Within PBE+D3(BJ), ordered Hg0.5Zn0.5Se [P3m1] is found to have a formation enthalpy of -0.38 eV/atom.

Ge3Sn3N8 [Pm] was studied in PBEsol, where its formation enthalpy equals 0.08 eV/atom.

Within r2SCAN, TaYS4 [C2/c] is found to have a formation enthalpy of -1.58 eV/atom.

ordered Zn2Sn0.5Si0.5O4 [P2/m] was studied in MACE-MPA-0 (machine-learned potential), where its formation enthalpy equals -1.77 eV/atom.

Within revTPSS, In7Pt3 [Im-3m] (remark: doubtful: it includes the strain energy of another functional's geometry) is found to have a formation enthalpy of -0.41 eV/atom.

In2Ga3TlSb6 [Pmm2] was studied in r2SCAN (remark: doubtful: it includes the strain energy of another functional's geometry), where its formation enthalpy equals -0.16 eV/atom.

Within LDA, Sn2Ag3Ni3 [R3m] is found to have a formation enthalpy of 0.12 eV/atom.

beta-iron monoboride (moments aligned ferromagnetically) was studied in LDA, where its formation enthalpy equals -0.52 eV/atom. In the lab, FeB (Pnma) shows a formation enthalpy of -71.1 kJ/mol (298 K).